1. ZrVSi2 (space group P4/mmm): GGA-PBEsol formation energy -0.25 eV per atom
2. ordered In0.5Al0.5P (space group P3m1): PET-OMAD-S (machine-learned potential) formation energy -0.36 eV per atom
3. Mo2NP (space group P-6m2): GGA-PBEsol formation energy -0.52 eV per atom
4. B2 NiZn: r²SCAN formation energy -0.24 eV per atom
5. YAuGe (space group P63mc): r²SCAN formation energy -0.93 eV per atom
6. ordered Sc0.5Ga0.5N (space group R3m): GGA-PBEsol formation energy -1.09 eV per atom
7. HfMoN2 (space group P-6m2): GGA-PBEsol formation energy -0.99 eV per atom
8. TaAgCuAl (space group P4mm): GGA-PBE formation energy -0.07 eV per atom
9. AgSn3 (space group I4/mmm): PET-OMat-S (machine-learned potential) formation energy 0.05 eV per atom
10. GaAl2PSb2 (space group Cm): LDA (remark: doubtful: it includes the strain energy of another functional's geometry) formation energy -0.24 eV per atom
11. ZnSiN2 (space group R3m): vdW-DF formation energy -0.63 eV per atom
12. Ru3Cu (space group P-6m2): GGA-PBE formation energy 0.11 eV per atom
13. TlSe-type thallium indium selenide: r²SCAN+rVV10 (remark: doubtful: it includes the strain energy of another functional's geometry) formation energy -0.66 eV per atom
14. Hf3MoAl2N2 (space group P3m1): r²SCAN formation energy -0.92 eV per atom
15. Hf2WCN2 (space group P3m1): GGA-PBEsol formation energy -0.94 eV per atom
16. AgBaAs (space group P-6m2): SevenNet-0 (machine-learned potential) formation energy -0.83 eV per atom
17. 3R-calcium digermanide: SCAN (remark: doubtful: it includes the strain energy of another functional's geometry) formation energy -0.54 eV per atom
18. Cu3InGa2O6 (space group C2/m): SCAN (remark: doubtful: it includes the strain energy of another functional's geometry) formation energy -1.46 eV per atom
19. Ga2AlP3 (space group I-4m2): LDA (remark: doubtful: it includes the strain energy of another functional's geometry) formation energy -0.47 eV per atom
20. Ta3Ag (space group Pm-3m): GGA-PBEsol formation energy 0.26 eV per atom
21. Ga2NP (space group P-4m2): GGA-PBEsol formation energy -0.28 eV per atom
22. CsAu3Te2 (space group P-3m1): SCAN formation energy -0.49 eV per atom
23. zinc-blende indium monoantimonide (space group F-43m): r²SCAN+rVV10 formation energy -0.20 eV per atom; vs expt.: formation enthalpy = -29.3 kJ/mol (zincblende, 298 K)
24. AlNi (space group R-3m): r²SCAN (remark: doubtful: it includes the strain energy of another functional's geometry) formation energy -0.42 eV per atom; vs expt.: AlNi (β, Pm-3m): formation enthalpy = -118.5 kJ/mol
25. ruthenium diboride (space group Fddd): GGA-PBE formation energy -0.12 eV per atom
26. SbGaNAs (space group Pmm2): GGA-PBEsol formation energy 0.21 eV per atom
27. ScCuSn (space group F-43m): PET-MAD-S 1.6 (machine-learned potential) formation energy -0.59 eV per atom
28. Al3Ag (space group P4/mmm): r²SCAN+SOC (remark: doubtful: it includes the strain energy of another functional's geometry) formation energy 0.01 eV per atom
29. wurtzite ZnO (space group P63mc): r²SCAN+D3(BJ) (remark: doubtful: it includes the strain energy of another functional's geometry) formation energy -1.64 eV per atom; vs expt.: formation enthalpy = -349 kJ/mol, or -1.809 eV/atom (298 K)
30. theta-TaN (space group P-6m2): SCAN formation energy -1.29 eV per atom; vs expt.: TaN (hexagonal): formation enthalpy = -251 kJ/mol, or -1.3 eV/atom (298 K)
31. ordered PdGe0.5Si0.5 (space group Pmm2): MACE-MPA-0 (machine-learned potential) formation energy -0.43 eV per atom
32. ilmenite-type zinc metasilicate: GGA-PBE (remark: doubtful: it includes the strain energy of another functional's geometry) formation energy -2.10 eV per atom; vs expt.: ZnSiO3 (phase not stated): formation enthalpy = -1263 kJ/mol (298 K)